DFT results

Compound	Space group	Theory	Remark	Result	experimental value
orthorhombic InScMgS4	#74	GW (G0W0 from r2SCAN)	-	computed minimum direct energy gap 2.27 eV; quasi-particle pole strength at the valence band top 0.76; spectral weight of the quasiparticle peak at the CBM 0.78; computed band gap including spin-orbit coupling 2.25 eV; computed Eg^dir (with SOC) 2.25 eV	-
triclinic Mn3F10	#2	hybrid DFT (HSE06)	-	computed minimum direct energy gap 1.74 eV	-
monoclinic HgPbBr4	#12	r2SCAN+rVV10	-	computed minimum direct energy gap 2.43 eV; computed band gap including spin-orbit coupling 1.90 eV	-
rhombohedral La3PbO6	#148	hybrid DFT (HSE06)	-	computed minimum direct energy gap 3.09 eV; computed band gap including spin-orbit coupling 2.93 eV; computed Eg^dir (with SOC) 3.10 eV	-
trigonal antimony tritelluride	#164	hybrid DFT (HSE06)	-	computed minimum direct energy gap 0.56 eV; computed band gap including spin-orbit coupling 0.13 eV; computed Eg^dir (with SOC) 0.13 eV	Sb2Te3 (phase not stated): band gap = 0.3 eV (thermal gap, slowly crystallized samples; zero gap also reported)
trigonal MnLa6Ge2S14	#143	hybrid DFT (HSE06)	-	computed minimum direct energy gap 2.61 eV	-
triclinic C12H44Cl12In2N6O4	#2	hybrid DFT (HSE06)	-	computed minimum direct energy gap 5.47 eV; computed band gap including spin-orbit coupling 5.46 eV	-
CaB2S4	R-3	hybrid DFT (HSE06)	-	computed minimum direct energy gap 3.82 eV; computed band gap including spin-orbit coupling 3.82 eV	-
monoclinic Tm2OS2	#14	hybrid DFT (HSE06)	4f levels left out	computed minimum direct energy gap 3.77 eV	-
tetragonal Tb2Ba3O5Cl2	#139	hybrid DFT (HSE06)	4f levels left out	computed minimum direct energy gap 5.00 eV	-
Nb2VSe6	P-1	hybrid DFT (HSE06)	-	computed minimum direct energy gap 0.29 eV	-
AgRhCl4	C2/m	hybrid DFT (HSE06)	-	computed minimum direct energy gap 2.30 eV; computed band gap including spin-orbit coupling 1.91 eV	-
tetragonal MnRbI2Cl	#123	hybrid DFT (HSE06)	-	computed minimum direct energy gap 3.31 eV; computed band gap including spin-orbit coupling 3.18 eV	-
orthorhombic Ca2Rb3H4F3	#71	hybrid DFT (HSE06)	-	computed minimum direct energy gap 4.98 eV; computed band gap including spin-orbit coupling 4.93 eV	-
monoclinic Rb5CsH6	#12	hybrid DFT (HSE06)	-	computed minimum direct energy gap 3.72 eV; computed band gap including spin-orbit coupling 3.72 eV	-
triclinic CaCr2P2O8	#2	hybrid DFT (HSE06)	-	computed minimum direct energy gap 3.91 eV	-
Ba2NpO3N	Immm	hybrid DFT (HSE06)	-	computed minimum direct energy gap 3.02 eV	-
triclinic VFeLaSrO6	#1	hybrid DFT (HSE06)	-	computed minimum direct energy gap 2.41 eV	-
ZnUSbO6	P-31c	hybrid DFT (HSE06)	-	computed minimum direct energy gap 3.58 eV	-
rhombohedral AcKO2	#166	hybrid DFT (HSE06)	-	computed minimum direct energy gap 5.04 eV; computed band gap including spin-orbit coupling 4.29 eV; computed Eg^dir (with SOC) 4.83 eV	-
monoclinic NbLiKBr6	#15	hybrid DFT (HSE06)	-	computed minimum direct energy gap 1.48 eV	-
monoclinic FeRbTe2	#15	r2SCAN+rVV10	-	computed minimum direct energy gap 0.95 eV; computed band gap including spin-orbit coupling 0.65 eV	-
monoclinic Na3MnBO7P	#11	hybrid DFT (HSE06)	-	computed minimum direct energy gap 3.66 eV	-
triclinic VK2Te3	#2	hybrid DFT (HSE06)	-	computed minimum direct energy gap 1.40 eV; computed band gap including spin-orbit coupling 1.38 eV	-
tetragonal Cu2SrF8	#82	hybrid DFT (HSE06)	-	computed minimum direct energy gap 3.99 eV; computed band gap including spin-orbit coupling 3.91 eV	-
triclinic NaSn(C2O4)F·H2O	#2	hybrid DFT (HSE06)	-	computed minimum direct energy gap 3.95 eV; computed band gap including spin-orbit coupling 3.91 eV; computed Eg^dir (with SOC) 3.95 eV	-
orthorhombic AlNaH3	#44	hybrid DFT (HSE06)	-	computed minimum direct energy gap 3.85 eV; computed band gap including spin-orbit coupling 3.17 eV	-
monoclinic Cd2HgTe3	#9	hybrid DFT (HSE06)	-	computed minimum direct energy gap 1.01 eV; computed band gap including spin-orbit coupling 0.71 eV; computed Eg^dir (with SOC) 0.71 eV	-
triclinic C6H16F2N4O2	#1	hybrid DFT (HSE06)	-	computed minimum direct energy gap 6.77 eV; computed band gap including spin-orbit coupling 6.77 eV	-
monoclinic PbH2F6	#15	hybrid DFT (HSE06)	-	computed minimum direct energy gap 4.36 eV; computed band gap including spin-orbit coupling 4.38 eV; computed Eg^dir (with SOC) 4.38 eV	-
ZnTeO4	P2/c	hybrid DFT (HSE06)	-	computed minimum direct energy gap 3.04 eV; computed band gap including spin-orbit coupling 2.72 eV; computed Eg^dir (with SOC) 3.04 eV	-
tetragonal PdMgCuF6	#102	hybrid DFT (HSE06)	-	computed minimum direct energy gap 3.59 eV	-